compound	symmetry	functional	result
LaCo2AlC	Cmcm	r2SCAN	nearest neighbours (Co–C) 1.76 Å; nearest neighbours (Co–Al) 2.51 Å; nearest neighbours (La–C) 2.75 Å
Sn4Bi3	R-3m	r2SCAN+rVV10	states at the Fermi level 0.42 per eV per atom